* ordered Hf₀.₇₅Zr₀.₂₅O₂ (P1̄), aluminum substituting for zirconium: r2SCAN with HSE06 band edges relaxation energy for electron capture in charge state 0 1.29 eV
* Au₂ZnF₁₂ (C2/c), recoil-free γ-ray resonance absorption by gold-197: r2SCAN nuclear quadrupole splitting of Au -0.31 mm/s, principal component of the electric field gradient at the gold site -2.90 ×10²¹ V/m², EFG asymmetry (Au) 0.31